Task: estimate the PBE0-D3(BJ) result for the gas-phase reaction ScCp3 → ScCp2 + Cp.
Answer: shortest Sc-C bond to the ligand that leaves, measured in the reactant before dissociation 2.518 Å, longest Sc-C bond length to the leaving ligand in the reactant 2.638 Å, total bond order to the leaving ligand (Wiberg-Mayer analysis) 0.97, sum of Bader atomic charges over the leaving ligand in the reactant -0.61 e and D_e to unrelaxed fragments 397 kJ/mol